| Crystal | System | Functional | avg. dopant–NN distance (4 neighbors) [angstrom] |
|---|---|---|---|
| chalcopyrite cadmium tin arsenide | $\mathrm{In_{Sn}}$ center, 1 of 8 replaced | r²SCAN | 2.631 |